r²SCAN+rVV10 run on polar orthorhombic (Pca21) HfO2 with Ca on 6.25% of the cation sites and Ta on 12.5% of the cation sites, relaxed lattice parameters and positions (zero stress), one Hf26Ta4Ca2O64 SQS, no configurational averaging finished: cell volume divided by the number of cation sites = 33.17 Å^3, mean polar off-site displacement of the anion sublattice from fluorite = 0.282 Å
RPBE on rescaled r²SCAN geometries run on WSi2 (I4/mmm), C trapped at a vacancy of Si, C next to 1 Si and 4 W (remark: not checked against measurements) finished: interstitial C–vacancy binding energy without zero-point correction (positive = attractive) = 2.53 eV, vacancy trap binding energy for the carbon interstitial (attraction positive, r2SCAN ZPVE included) = 2.59 eV
r2SCAN run on amorphous gallium zinc oxide with an atomic Ga:Zn ratio of 2:1, Ga atom (bonded to 4 O at 1.81 to 1.90 Å), non-defective cell, melt-quench realization 7 (remark: such values missed their lab check; a learned potential made the glass) finished: ⁷¹Ga quadrupolar coupling constant C_Q = 15.8 MHz, EFG tensor asymmetry = 0.56
RPBE//r²SCAN+rVV10 run on H-passivated Ge(001)-(2×1), reaction Cl(g) + H* → HCl(g) (abstraction by a radical) at a surface Sn atom next to Ge, 2.56 nm² slab cell (remark: r2SCAN+rVV10 missed its lab check on barriers; no saddle was found) finished: max(Ej − Ei) over all states i and later states j of the reaction path, including the desorbed state = 0.00 eV
PBE0-D3(BJ)/SMD//B3LYP-D4 run on the aqueous cleavage of the Si-Ge bond of Si(GeH3)3-GeH3 (a cluster model of SiGe) by water (helped by H3PO4), 3 further explicit waters, etchant at 1 mol/L, direct path with no adduct (remark: this method missed its lab check; no saddle was found, so a constrained structure stands in for it) finished: TS1 Gibbs energy at 25 °C referenced to the separated reactants (silicon–oxygen bond formation, silicon–germanium bond cleavage and hydrogen transfer) = 147.7 kJ/mol
r²SCAN-D4/SMD//B3LYP-D4 run on SiH(SiH3)F-SiH3 + CH3CO3H + HF in water, oxidation at the Si-Si bond (cluster model of silicon), +3 explicit H2O, [preassociated etchant] = 1 M, stepwise oxidation (remark: this method missed its lab check) finished: ΔG‡(25 °C, largest rise from reactants or any earlier minimum) = 36.8 kJ/mol, log10 of the pseudo-first-order Eyring rate constant per bond in s⁻¹ at 25 °C and 1 mol/L preassociated etchant = 6.3
HSE06 run on a C vacancy near the interface of nitrided SiO2 on the polar faces of 4H-SiC, 6.4 Å into the 4H-SiC from interface 1, the Si face, (0001), of 4H-SiC against nitrided SiO2, at a site bonded to 4 Si (remark: one site in one model; this method missed its lab check) finished: E(+1/0) − EV, with EV of amorphous SiO2 = 3.99 eV, trap depth below the conduction band of amorphous SiO2, +1/0 transition = 3.48 eV, 0/-1 CTL referenced to the 4H-SiC VBM = 2.74 eV, 0/-1 transition level below the CBM of 4H-SiC = 0.39 eV, E(0/-1) − EV, with EV of amorphous SiO2 = 5.23 eV, trap depth below the conduction band of amorphous SiO2, 0/-1 transition = 2.25 eV
r2SCAN run on monoclinic ZrO2 (P21/c), Si on Zr's site next to interstitial O, charge +1, at a 3-fold site of O, C1 symmetry, local vibrational mode: the only one, mainly a stretch of O-O (remark: its lab check passed, but had no case like this) finished: ν_harm = 1068 cm⁻¹, harmonic wavenumber after ¹⁶O → ¹⁸O isotopic substitution of the defect's oxygen = 1039 cm⁻¹, harmonic wavenumber ν̃ with oxygen-18 substituted for one oxygen-16 atom at a distance of 1.35 Å from the defect's oxygen = 1039 cm⁻¹
HSE06 run on monoclinic hafnium oxide, Rh replacing Hf, charge -2, spin 1/2, about C1 symmetry, nucleus: O with 2 Hf at 2.00 to 2.09 Å and 1 Rh at 2.12 Å, 2.12 Å from the atom with the most spin finished: oxygen-17 hyperfine interaction tensor eigenvalue closest to zero = -17.2 MHz, oxygen-17 hyperfine interaction tensor eigenvalue with the middle absolute value = -17.3 MHz, largest-magnitude principal value of the ¹⁷O hyperfine tensor = -24.0 MHz, A_iso^core(¹⁷O) = 0.95 MHz
DD-r²SCAN run on Si (silicon), defect pair of a substitutional Zn atom and an O interstitial defect, total magnetic moment 1 μB for q = -1 and 0 μB for q = -2 (remark: the pair isn't bound at some charges; one vibration describes it poorly; such barriers missed their lab check, and real ones can be far lower) finished: classical e⁻ capture barrier (CCD curve crossing, q_initial = -1) = 0.04 eV, Marcus barrier for electron capture in charge state -1 = 0.01 eV, Marcus activation energy for hole capture by the defect in charge state -2 = 0.33 eV
r2SCAN run on GaAs (gallium arsenide), defect pair of C replacing As and Si replacing Ga, charge 0, C3v symmetry, local vibrational mode: the 2nd highest of 4, 2-fold degenerate finished: ν_harm = 518 cm⁻¹, harmonic vibrational frequency (64-site supercell, single k-point) = 528 cm⁻¹, harmonic vibrational frequency with silicon-30 substituted for the defect's silicon-28 atom = 518 cm⁻¹, harmonic frequency with ¹³C substituted for ¹²C at the defect C atom = 500 cm⁻¹
RPBE//rev-vdW-DF2 run on SiH3 adsorbed on Si-precovered Rh(211) with 3.7 Si atoms per nm², simulation cell of 1.07 nm² in the surface plane (remark: the same calculation in rev-vdW-DF2 missed its lab check on clean surfaces; an adsorbed state may be short-lived) finished: ΔEf [SiH4(g)/H2(g) reference] = -1.76 eV
LAK on r²SCAN geometries run on amorphous indium gallium oxide with an atomic In:Ga ratio of 1:2, In atom (neighbours O at 2.09, 2.11, 2.16, 2.18, 2.22 and 2.29 Å; nearest metal Ga at 2.88 Å; 4.66 Å from the defect) at an O vacancy with one H 2.5 Å away (charge 0; as H on metal; the missing O was bonded to 1 In and 3 Ga; the metals nearest to the vacant site are Ga at 1.8 Å, Ga at 2.0 Å, Ga at 2.3 Å, In at 2.6 Å and Ga at 3.2 Å) (remark: not checked against measurements; a learned potential made the glass; the isotropic part lacks core polarization; this form is never the stable one in HSE06) finished: isotropic part of the ¹¹⁵In hyperfine tensor = 51.5 MHz, ¹¹⁵In hyperfine coupling tensor principal component (smallest in magnitude) = 50.3 MHz, A_mid(¹¹⁵In) (hyperfine principal value of intermediate magnitude) = 50.5 MHz, largest-magnitude eigenvalue of the In-115 hyperfine matrix = 53.8 MHz
G0W0@ωB97X-D3(BJ)//ωB97X-D3(BJ) run on gaseous SnCl3(NCO), name: trichloro(isocyanato)tin finished: binding energy of occupied level 1, counted from the highest, with levels of like energy grouped = 11.9 eV
r²SCAN on r²SCAN+rVV10 geometries run on AlN (0001) face with adsorbed fluorine (F/top-layer Al atomic ratio = 0.75), surface Al atom (bonded to 3 N; 1.9 Å below the adsorbate-free surface's top heavy atom) beside intact adsorbed ZnEt2, adsorbed at an areal density of 1.00/nm² (remark: the slab has an unscreened polarization field; at best metastable, as a reacted form is lower; a bond of the surface opens) finished: Bader charge on Al in the ground state = 2.39 e, net Bader charge of the core-ionized aluminum atom, core-hole charge included = 2.58 e
harmonic transition-state theory on rev-vdW-DF2 run on reaction Ru(CH3NC(CH3)NCH2)(Me-amd)(CO)2* → Ru(Me-amd)(CO)2* + CH3NC(CH3)NCH2* on Ru(0001), Me-amd: N,N'-dimethylacetamidinate (remark: this method missed its lab check on barriers; a ligand is bound by another atom than usual; the barrier may be far too high, as the path may not begin at the reactant's lowest pose; no saddle, as the path falls straight to the products) finished: log10 kb (s⁻¹ per site, unit coverages) at 300 °C = 3.7